DFT results

TiSnO4 (space group I41md, no. 109), p-type carriers by HSE06+SOC => Seebeck coefficient (1e+18 cm⁻³ doping, 900 K) 707 μV K⁻¹, Seebeck coefficient (1e+19 cm⁻³ doping, 900 K) 509 μV K⁻¹, Seebeck coefficient (1e+20 cm⁻³ doping, 900 K) 313 μV K⁻¹, Seebeck coefficient (1e+21 cm⁻³ doping, 900 K) 139 μV K⁻¹
MgGa2Se4 (space group I-4, no. 82) by r2SCAN+rVV10 => hull distance 0.0 meV/atom, cohesion energy 3.59 eV/atom, density 4.53 g/cm³